Calculated properties

| crystal | symmetry | theory | result |
|---|---|---|---|
| Pd5Sr2Si4 | Cmce | r²SCAN | colour CIELAB (L*) 74; colour CIELAB (a*) -1; colour CIELAB (b*) 10; colour CIELAB (C*) 10 |
| Y3Mg3PtCuAu | P-6 | r²SCAN | interband ε2 (0.5 eV) 84; interband ε2 (0.75 eV) 53; interband ε2 (1 eV) 30; interband ε2 (1.25 eV) 22; interband ε2 (1.5 eV) 20; interband ε2 (2 eV) 17 |
| AuCo2Nb2 | P4/mbm | r²SCAN | unscreened plasma energy of free electrons 2.80 eV; least unscreened plasma energy over polarisations 2.45 eV; lowest plasmon 14.61 eV; sunlight absorbed by an opaque piece 43 %; daylight through a 10 nm film 15 %; width of hyperbolic range 0.00 eV |
| SnGa3Sr | Imm2 | r²SCAN | nearest neighbours (Ga–Ga) 2.58 Å; nearest neighbours (Ga–Sn) 2.69 Å; nearest neighbours (Sr–Ga) 3.37 Å |
| Ni5Pt | Cm | r²SCAN | nearest neighbours (Ni–Ni) 2.39 Å; nearest neighbours (Ni–Pt) 2.55 Å |
| TbCoGa5 | P4/mmm | r²SCAN | colour CIELAB (L*) 78; colour CIELAB (a*) 0.00; colour CIELAB (b*) -7; colour CIELAB (C*) 7 |
| Au4Rb3Cs | R-3m | r²SCAN | nearest neighbours (Rb–Au) 3.52 Å; nearest neighbours (Cs–Au) 3.61 Å |
| Al2Au6Ti | Fmmm | r²SCAN | plasma frequency 4.33 eV; rms Fermi velocity 7.13 ×10⁵ m/s; resistivity times mean free path 19.4 ×10⁻¹⁶ Ω m²; lowest plasma frequency 3.36 eV; highest plasma frequency 5.10 eV; resistivity times mean free path along best axis 14.3 ×10⁻¹⁶ Ω m² |
| SnAu5Mg6 | Immm | r²SCAN | mean Bader charge (Mg) 1.61 e; mean Bader charge (Au) -1.75 e; mean Bader charge (Sn) -0.94 e |
| SnFe3Ta2 | P6_3/mmc | r²SCAN | resistivity times mean free path along worst axis 32.1 ×10⁻¹⁶ Ω m² |
| MnSi4P4 | P1 | r²SCAN | elastic constant (C11) 203 GPa; elastic constant (C12) 50.9 GPa; elastic constant (C13) 81.0 GPa; elastic constant (C22) 233 GPa; elastic constant (C23) 48.1 GPa; elastic constant (C33) 213 GPa |
| CaSc2Pd4Ge4 | Immm | r²SCAN | resistivity times mean free path along worst axis 42.0 ×10⁻¹⁶ Ω m² |
| CuRh4V3 | Pmma | r²SCAN | net moment 0.00 μB per atom |
| AgRbCsCl4 | Cmcm | r2SCAN+rVV10 | permittivity at 633 nm (ε1) 0.38; permittivity at 633 nm (ε2) 1.1 |
| MnNiAg2O4 | P2/m | r2SCAN+U | energy of formation -1.16 eV per atom |
| CuPt3Sc3Ge2 | P-62m | r²SCAN | electrons per atom (filled shells, Ge 4s) 1.4; band centre from the Fermi level (filled shells, Ge 4s) -9.40 eV; electrons per atom (filled shells, Ge 4p) 3.2; band centre from the Fermi level (filled shells, Ge 4p) -3.36 eV |